When a Ga atom (bonded to 4 O; 3.05 Å from the defect) at interstitial H (charge +1; as a hydroxyl; nearest metals In at 2.4 Å, In at 2.6 Å, Ga at 2.9 Å, Ga at 3.0 Å and Zn at 3.2 Å) in low-density amorphous InGaZnO4 (5.24 g/cm³) is calculated with r2SCAN (remark: such values missed their lab check; a learned potential made the glass), the ⁷¹Ga QCC (C_Q) is 11.7 MHz and the EFG asymmetry parameter η is 0.53.
When the complex of an interstitial O atom and a substitutional P_Cu defect in Cu [Fm-3m] (108-site cell, d_pair = 3.98 Å, 1 host neighbor in common, CN(O–Cu) = 6) is calculated with RPBE on rescaled r²SCAN geometries (remark: not checked against measurements; may not be converged with the k-mesh), the pair binding energy (positive when binding is favorable) is -0.002 eV.
We ran r²SCAN on r²SCAN+rVV10 geometries on a C atom (bonded to 3 H and O; one of 4 alike) of intact adsorbed Hf(OMe)4 on bare Mo(110) (coverage 0.89 per nm²) and found that its Bader effective charge of carbon in the ground state is 0.46 e, its final-state Bader charge of C, including the core-hole charge is -0.61 e, its Bader electrons gained by the adsorbate upon core-hole creation (overestimates the charge transfer) is 0.54 and its spread of initial-state C 1s binding-energy shifts over like sites (maximum minus minimum) is 0.37 eV.
When the intermediate in the aqueous oxidation of the Si-H bond of Si(GeH3)2(SiH3)-H (a cluster model of SiGe) by HO2⁻ (3 further explicit waters, etchant at 1 mol/L, multistep oxidation; at this point: adduct) is calculated with ωB97M-V/SMD//B3LYP-D4, the Si–H(leaving group) Wiberg bond index is 0.90, the charge of the central Si in Knizia's intrinsic atomic orbital scheme is 0.44 e, the net atomic charge of the leaving H from IAO population analysis is -0.15 e and the Wiberg index of the Si–O bond just formed is 0.38.